Computed values

formula  space group  case  method  remark  result
KCd2InSe4  I-42m  +3% biaxial strain in the (001) plane, other dimensions held  MACE-MPA-0 (machine-learned potential)  -  strain-induced change in total energy 12.92 meV per atom; half-trace of the in-plane stress tensor (compression negative) 1.970 GPa
AlTi₂W  P4₂/mmc  -  EAM (force field)  -  lowest optical-branch frequency at the BZ center (negative for an imaginary mode) 86.78 1/cm
AlCuSe₃Zn  Cm  -  DFT-PBEsol  doubtful  mean high-frequency relative permittivity 8.343; mean long-wavelength refractive index 2.889
Hf3ScPd2Au6  I4mm  -  PET-OMat-S (machine-learned potential)  -  bulk modulus 148 GPa
AsGa₂InSb₂  Imm2  -  DFT-r2SCAN  -  lowest optical-branch frequency at the BZ center (negative for an imaginary mode) 57.21 1/cm; lattice thermal conductivity at 300 K, averaged over x, y and z 16.76 W/mK; Tr(κL)/3 at 300 K with zero isotopic mass variance 16.94 W/mK
HfMgNi₂  Immm  -  DFT-r2SCAN  -  lattice parameter along the a axis 4.363 Å; b-axis length 4.364 Å; unit-cell parameter c 6.152 Å; density ρ 9.080 g/cm^3; mean NN distance 2.669 Å; mean Hf–neighbor distance (8 nearest neighbors) 2.669 Å
C₇GeSi₆  R3m  lattice fixed to that of SnSi₆C₇  GFN1-xTB (tight binding)  -  calculated lowest direct band-gap energy E_dir 2.954 eV
AlInP₂  R3m  biaxial ε∥ = +3%, (112̄0) plane  DFT-PBEsol  -  average volume per atom 23.8 Å³/atom
zincite (OZn)  -  (101̄0) biaxial strain, ε∥ = +1.6%, ε⊥ = 0  DFT (LDA)  -  strain-induced change in total energy 5.828 meV per atom; half-trace of the in-plane stress tensor (compression negative) 5.333 GPa
CoNi₃  R3̄m  -  MACE-MPA-0 (machine-learned potential)  -  bulk modulus 214 GPa
S₅Sr₆Te  C2/m  -  DFT-HSE06  -  calculated lowest direct band-gap energy E_dir 3.438 eV
CuGa₅Sc₃  P6̄2m  -  DFT-PBEsol  without LO-TO splitting  highest phonon wavenumber at q = 0 (without LO–TO splitting) 252 1/cm
As₂GaIn₂Sb  P3m1  -  HSE12  -  calculated E_gap 0.00 eV
V2Fe  P-3m1  -  DFT-r2SCAN  -  lowest optical-branch frequency at the BZ center (negative for an imaginary mode) 248.1 1/cm
As₃NSc₄  Pm3̄m  -  DFT-r2SCAN  -  formation energy -1.39 eV/atom
HfPtSSe3  P3m1  +4.5% biaxial strain in the (0001) plane, other dimensions held  rVV10  without LO-TO splitting  highest phonon wavenumber at q = 0 (without LO–TO splitting) 256 1/cm